Simulation summary

| Compound | Symmetry | Case | Method | Remark | Top optical phonon [cm⁻¹] |
|---|---|---|---|---|---|
| Cd4HgS4Te | Imm2 | +2% biaxial strain in the (001) plane, other dimensions held | HSE06 | without LO-TO splitting | 261 |